MgPbO₂ (space group Amm2, no. 38) was studied in PBEsol, where its first-shell O bond distance (max.) equals 2.192 angstrom.